Q: What does HSE06 on r2SCAN+rVV10 geometries give for a t-HfO2 (001) slab in vacuum (P42/nmc, 6 cation layers) (clean surfaces, biaxial strain ε = -3%, indices of the 3.6 × 3.6 × 5.2 Å bulk cell) (remark: this method missed its lab check; the k-mesh can miss a band edge)?
A: The ionisation energy (from the bulk band edge, mean of both faces) is 9.03 eV.

Q: What does r2SCAN+rVV10 give for a vacuum-separated Hf0.5Zr0.5O2 (011) slab containing 3 cation layers and constructed from the monoclinic structure (space group P21/c) (Hf and Zr alternating from plane to plane, clean and uncapped) (remark: the same calculation in HSE06 missed its lab check; the k-mesh can miss a band edge)?
A: The ionisation energy (from the bulk band edge, face with the higher vacuum level) is 7.18 eV and the ionisation energy (from the bulk band edge, face with the lower vacuum level) is 6.44 eV.

Q: What does one-shot HSE06 on r2SCAN+rVV10 orbitals and geometries give for a free-standing ZrO2 slab (parent phase: polar orthorhombic Pca21, orientation: (111), cation layers: 5) (polar axis: c, biaxial strain: +1.5%, adsorbates per 47 Å² cell: 1 OH⁻ (positive face) + 1 H⁺ (negative face)) (remark: not checked against measurements; sensitive to the arrangement of H; the k-mesh can miss a band edge)?
A: The ionisation energy (polarization's positive face) is 7.26 eV, the ionisation energy (polarization's negative face) is 6.74 eV, the electron affinity (polarization's positive face) is 2.03 eV, the electron affinity (polarization's negative face) is 1.50 eV and the computed band gap (counting any surface states) is 5.2 eV.